Computed values

When a wurtzite Al0.67Sc0.33N(0001) film sandwiched between two Pt(111) electrodes under short-circuit boundary conditions (8 cation planes thick, ordered alloy with zigzag chains of the rarer cation, fcc Pt strained to fit the film, abrupt single-domain model, with Ta in place of the metal of the electrode's first plane at its top interface, at the bottom electrode) is calculated with spin-polarized r2SCAN+rVV10 on geometries relaxed without spin (remark: the same calculation in r2SCAN+rVV10 missed its lab check; an electrode reconstructed; includes any change in the interface's bonding), the change in electron Schottky barrier height on polarization reversal (P away from minus toward the electrode) is -0.40 eV.